Simulation summary

DFT-r2SCAN run on SrLa2Ge6 in P6/mmm finished: mean Bader effective charge QB of Sr = 1.38 e, mean Bader effective charge QB of La = 1.49 e, mean Bader effective charge QB of Ge = -0.73 e
DFT-r2SCAN run on Cs2Pa3OsO12 in R-3m, #166 finished: mean Bader effective charge QB of Cs = 0.92 e, mean Bader effective charge QB of Pa = 3.00 e, mean Bader effective charge QB of Os = 2.86 e, mean Bader effective charge QB of O = -1.14 e
DFT-r2SCAN run on CrV2Te4 in C2/m, #12 finished: mean Bader effective charge QB of Cr = 0.97 e, mean Bader effective charge QB of V = 1.13 e, mean Bader effective charge QB of Te = -0.81 e
DFT-r2SCAN run on La2Zn4Ga3Sn in P-4m2 finished: mean Bader effective charge QB of La = 1.47 e, mean Bader effective charge QB of Zn = -0.26 e, mean Bader effective charge QB of Ga = -0.49 e, mean Bader effective charge QB of Sn = -0.40 e